Calculated properties

With SevenNet-l3i5 (machine-learned potential), we obtain for Hf2Ta3MoC6 (P-3m1) an elastic modulus C44 of 186.8 GPa, an isotropic Poisson ratio (VRH) of 0.290, an aggregate compressional wave velocity V_P of 6.353 km s⁻¹, a S-wave velocity of the polycrystalline material of 3.453 km s⁻¹ and an elastic Debye temperature θ_D of 507.7 K.